{"compound": "CdZnTe2", "space_group": "Pna21", "system": "-3.6% uniaxial strain along [001], other dimensions held", "method": "DFT-PBEsol", "theoretical band gap [eV]": 1.1}
{"compound": "Hf13Ba2O22", "space_group": "Cmce", "system": "in the Ba2Ti13O22 lattice", "method": "DFT-PBEsol", "theoretical band gap [eV]": 0.0}
{"compound": "Cu3Ni6Ru4Co2", "space_group": "C2/m", "system": "-2.25% [010] uniaxial strain", "method": "DFT-HSE06", "theoretical band gap [eV]": 0.0}
{"compound": "Zn4SiGe3O12", "space_group": "Cm", "method": "r2SCANh", "theoretical band gap [eV]": 4.3}
{"compound": "Br (bromine)", "space_group": "Cmce", "method": "HSE06+D3(BJ)", "theoretical band gap [eV]": 2.6}
{"compound": "Zn3Ni4Mg", "space_group": "P4/mmm", "method": "optB86b-vdW", "theoretical band gap [eV]": 0.0}
{"compound": "C24H20O4", "space_group": "P21/c", "system": "at 2 GPa", "method": "r2SCAN+D3(BJ)", "theoretical band gap [eV]": 0.3}
{"compound": "ZnMgSe2", "space_group": "Pmc21", "method": "DFT-HSE06", "theoretical band gap [eV]": 3.0}
{"compound": "CrAg2S2F", "space_group": "P-3m1", "system": "collinear uudd ordering", "method": "DFT-HSE06", "theoretical band gap [eV]": 1.7}
{"compound": "Cu4Ag3Ni", "space_group": "P2/m", "method": "DFT-HSE06", "theoretical band gap [eV]": 0.0}
{"compound": "Zn4CdO5", "space_group": "Immm", "method": "MN12-L", "theoretical band gap [eV]": 0.6}
{"compound": "FeSnPb", "space_group": "Ima2", "system": "spins alternating (001) planes", "method": "DFT-HSE06", "theoretical band gap [eV]": 0.0}
{"compound": "Cu2ZnZrS4", "space_group": "Pmn21", "method": "DFT-HSE06", "theoretical band gap [eV]": 2.4}
{"compound": "Al2NiS4", "space_group": "C2/m", "method": "MGGAC", "theoretical band gap [eV]": 1.9}
{"compound": "W4C3", "space_group": "R-3m", "system": "in the V4C3 lattice", "method": "OFR2", "theoretical band gap [eV]": 0.0}
{"compound": "AlZn3Ba4", "space_group": "Pmm2", "system": "shear strain of +0.75% between the [100] and [001] directions", "method": "BEEF-vdW", "theoretical band gap [eV]": 0.0}
{"compound": "Ni3Pd2PtMn4", "space_group": "P4mm", "method": "DFT-r2SCAN", "theoretical band gap [eV]": 0.0}
{"compound": "Al4BP5", "space_group": "I-4m2", "system": "on the lattice of Ga4BP5", "method": "DFT-HSE06", "theoretical band gap [eV]": 1.7}
{"compound": "Zn3SeTe2", "space_group": "C222", "system": "+1.5% biaxial strain parallel to (001)", "method": "HLE17", "theoretical band gap [eV]": 0.7}
{"compound": "C3H6Te", "space_group": "P21/c", "method": "DD-r2SCANH", "theoretical band gap [eV]": 2.2}
{"compound": "PtCa2O4", "space_group": "Cmmm", "system": "pressurized to 6 GPa", "method": "DFT-HSE06", "theoretical band gap [eV]": 3.2}
{"compound": "B1 gallium(III) nitride", "lab value": "GaN (phase not stated): band gap 3.5 eV (1.6 K)", "method": "r2SCAN+rVV10", "theoretical band gap [eV]": 1.2}
{"compound": "VCo4Ge", "space_group": "Pmc21", "method": "DFT-r2SCAN", "remark": "doubtful", "theoretical band gap [eV]": 0.0}
{"compound": "SnMnNa2Se4", "space_group": "I-4", "system": "+2.4% [001] uniaxial strain", "method": "DFT-HSE06", "theoretical band gap [eV]": 2.2}
{"compound": "ZrTi2SnS8", "space_group": "P2", "system": "on the lattice of ZrTi2SnSe8", "method": "r2SCAN+D3(BJ)", "theoretical band gap [eV]": 0.4}
{"compound": "LiLa2FeO6", "space_group": "R-3", "method": "DFT-PBEsol", "remark": "not the ground state; doubtful: two programs disagree under PBEsol", "theoretical band gap [eV]": 0.6}
{"compound": "In2NiCu3Au2", "space_group": "Amm2", "method": "r2SCAN+rVV10", "theoretical band gap [eV]": 0.0}
{"compound": "MnMgSi", "space_group": "P4/nmm", "system": "-1.2% [001] uniaxial strain", "method": "DFT-PBEsol", "theoretical band gap [eV]": 0.0}
{"compound": "BiScS2", "space_group": "C2/c", "method": "DFT-HSE06", "theoretical band gap [eV]": 0.0}
{"compound": "MoNbTe4", "space_group": "Amm2", "system": "+1.6% [100] uniaxial strain", "method": "DFT-HSE06", "theoretical band gap [eV]": 0.0}
{"compound": "PtIrBa2O6", "space_group": "Fm-3m", "method": "BLYP", "theoretical band gap [eV]": 0.0}
{"compound": "Sn2AgNi4Sb", "space_group": "I4/mmm", "system": "in the Ni4InSn2Sb lattice", "method": "HISS", "theoretical band gap [eV]": 0.0}